Within GGA-PBEsol, Ni₃PtSi₄ (R3) is found to have a lattice constant a of 6.502 Å, a lattice constant c of 7.919 Å, a density of 8.309 g/cm³ and a mean distance to the nearest neighbour of 2.366 Å. C₂TaTi (P4/mmm) (pressurized to 15 GPa) was studied in GGA-PBEsol, where its lattice constant a equals 3.055 Å, its lattice constant c equals 4.298 Å, its density equals 10.47 g/cm³, its mean distance to the nearest neighbour equals 2.149 Å, its shortest distance from Ti to its first shell of neighbours equals 2.149 Å and its longest distance from Ti to its first shell of neighbours equals 2.160 Å. IrPt (C2/m) (pressurized to 8 GPa) was studied in GGA-PBE, where its lattice constant a equals 9.087 Å, its lattice constant b equals 2.758 Å, its lattice constant c equals 4.757 Å, its density equals 21.91 g/cm³, its mean distance to the nearest neighbour equals 2.690 Å and its shortest distance from Pt to its first shell of neighbours equals 2.707 Å. Within GGA-PBEsol, Ni4AgCuSn2 (P4/mmm) is found to have a lattice constant a of 4.136 Å, a lattice constant c of 6.301 Å, a density of 9.914 g/cm³, a mean distance to the nearest neighbour of 2.575 Å, a shortest distance from Ag to its first shell of neighbours of 2.653 Å and a longest distance from Ag to its first shell of neighbours of 3.151 Å. Within GGA-PBEsol, HfO₆Ti₅ (P-6) is found to have a lattice constant a of 5.010 Å, a lattice constant c of 5.794 Å, a density of 6.774 g/cm³ and a mean distance to the nearest neighbour of 2.022 Å. Within GGA-PBEsol, AlAuGe₂Sc₂ (Pmm2) is found to have a lattice constant a of 3.208 Å, a lattice constant b of 4.364 Å, a lattice constant c of 7.542 Å, a density of 7.220 g/cm³ and a mean distance to the nearest neighbour of 2.647 Å. ordered Hf₀.₇₅Zr₀.₂₅O₂ (P-42m) (uniaxial strain ε = +2% along [001]) was studied in GGA-PBEsol, where its lattice constant a equals 5.025 Å, its lattice constant c equals 5.259 Å, its density equals 9.438 g/cm³, its mean distance to the nearest neighbour equals 2.043 Å, its shortest distance from Hf to its first shell of neighbours equals 2.035 Å and its longest distance from Hf to its first shell of neighbours equals 2.046 Å. Within GGA-PBEsol, CoCuO₄Ti (Imma) (biaxial ε∥ = -1.5%, (001) plane) is found to have a lattice constant a of 5.713 Å, a lattice constant b of 5.827 Å, a lattice constant c of 8.197 Å, a density of 5.705 g/cm³, a mean distance to the nearest neighbour of 1.935 Å and a shortest distance from Ti to its first shell of neighbours of 1.967 Å. Within GGA-PBEsol, AlAs₃Ga₂ (Imm2) (biaxial ε∥ = -2%, (001) plane) is found to have a lattice constant a of 3.931 Å, a lattice constant b of 11.79 Å, a lattice constant c of 5.770 Å, a density of 4.860 g/cm³, a mean distance to the nearest neighbour of 2.436 Å and a shortest distance from As to its first shell of neighbours of 2.435 Å. AlCu (P-6m2) (uniaxial strain ε = -0.75% along [0001]) was studied in GGA-PBE, where its lattice constant a equals 2.801 Å, its lattice constant c equals 4.038 Å, its density equals 5.481 g/cm³, its mean distance to the nearest neighbour equals 2.587 Å, its shortest distance from Al to its first shell of neighbours equals 2.587 Å and its longest distance from Al to its first shell of neighbours equals 2.801 Å. In experiments on unstrained AlCu (body-centered orthorhombic), the density is 5.13 g/cm³. Within GGA-PBEsol, ordered NiSi₀.₂₅Ge₀.₇₅ (Pm) (uniaxial strain ε = +1% along [010]) is found to have a lattice constant a of 5.222 Å, a lattice constant b of 3.468 Å, a lattice constant c of 5.660 Å, a density of 7.788 g/cm³, a mean distance to the nearest neighbour of 2.309 Å and a shortest distance from Si to its first shell of neighbours of 2.259 Å. ordered SrHf₀.₅Zr₀.₅O₃ (P4/mmm) was studied in GGA-PBE, where its lattice constant a equals 4.161 Å, its lattice constant c equals 8.323 Å, its density equals 6.233 g/cm³ and its mean distance to the nearest neighbour equals 2.250 Å. CdGdHgPt (F-43m) (uniaxial strain ε = +1.6% along [111]) was studied in GGA-PBE, where its lattice constant a equals 7.051 Å, its density equals 12.61 g/cm³, its mean distance to the nearest neighbour equals 3.030 Å, its shortest distance from Pt to its first shell of neighbours equals 3.018 Å, its longest distance from Pt to its first shell of neighbours equals 3.157 Å and its mean transverse strain equals -0.617 %. CoHfSi₄ (Amm2) (pressurized to 4 GPa) was studied in GGA-PBE, where its lattice constant a equals 3.643 Å, its lattice constant b equals 3.542 Å, its lattice constant c equals 12.82 Å, its density equals 7.022 g/cm³, its mean distance to the nearest neighbour equals 2.454 Å and its mean distance from the Co site to its 10 nearest neighbours equals 2.517 Å. Within GGA-PBE, CdPbS₂ (R3m) (pressurized to 6 GPa) is found to have a lattice constant a of 4.032 Å, a lattice constant c of 46.03 Å, a density of 5.899 g/cm³, a mean distance to the nearest neighbour of 2.577 Å, a shortest distance from Pb to its first shell of neighbours of 2.723 Å and a longest distance from Pb to its first shell of neighbours of 2.903 Å. Within GGA-PBEsol, Ir₂NiSi₄Ti (Pm) is found to have a lattice constant a of 4.781 Å, a lattice constant b of 3.762 Å, a lattice constant c of 6.196 Å, a density of 9.113 g/cm³, a mean distance to the nearest neighbour of 2.335 Å and a β of the conventional cell of 99.36 °. CoRh (P-6m2) was studied in GGA-PBE, where its lattice constant a equals 2.656 Å, its lattice constant c equals 4.200 Å, its density equals 10.47 g/cm³ and its mean distance to the nearest neighbour equals 2.600 Å. ordered Sn₀.₁₂₅Ge₀.₇₅Si₀.₁₂₅ (P3m1) (uniaxial strain ε = +3% along [0001]) was studied in GGA-PBEsol, where its lattice constant a equals 4.041 Å, its lattice constant c equals 13.74 Å, its density equals 4.980 g/cm³, its mean distance to the nearest neighbour equals 2.488 Å, its shortest distance from Ge to its first shell of neighbours equals 2.463 Å and its longest distance from Ge to its first shell of neighbours equals 2.580 Å. Ge5C7 (Cm) (-0.75% biaxial strain in the (010) plane) was studied in r²SCAN, where its lattice constant a equals 13.37 Å, its lattice constant b equals 2.866 Å, its lattice constant c equals 7.754 Å, its density equals 5.083 g/cm³, its mean distance to the nearest neighbour equals 1.753 Å and its shortest distance from C to its first shell of neighbours equals 1.339 Å. AgCuInPd (P3m1) was studied in GGA-PBE, where its lattice constant a equals 3.026 Å, its lattice constant c equals 8.627 Å, its density equals 9.530 g/cm³ and its mean distance to the nearest neighbour equals 2.735 Å. B₂EuNi₈Tm (P6/mmm) was studied in PBE+U, where its lattice constant a equals 5.015 Å and its lattice constant c equals 6.898 Å. ordered Sc₀.₅Al₀.₂₅In₀.₂₅N (Pmm2) was studied in GGA-PBEsol, where its lattice constant a equals 3.138 Å, its lattice constant b equals 4.472 Å, its lattice constant c equals 6.223 Å, its density equals 5.471 g/cm³ and its mean distance to the nearest neighbour equals 2.168 Å. Within GGA-PBEsol, ε-FeSi (P213) is found to have a lattice constant a of 4.423 Å, a density of 6.444 g/cm³, a mean distance to the nearest neighbour of 2.269 Å, a shortest distance from Fe to its first shell of neighbours of 2.269 Å and a longest distance from Fe to its first shell of neighbours of 2.713 Å. Measurements on it find a = 4.495 Å and a density of 6.1 g/cm³. Within GGA-PBE, AsBaLi (P-6m2) (biaxial ε∥ = -1.2%, (0001) plane) is found to have a lattice constant a of 4.495 Å, a lattice constant c of 4.637 Å, a density of 4.485 g/cm³, a mean distance to the nearest neighbour of 2.890 Å, a shortest distance from Ba to its first shell of neighbours of 3.480 Å and a longest distance from Ba to its first shell of neighbours of 3.480 Å.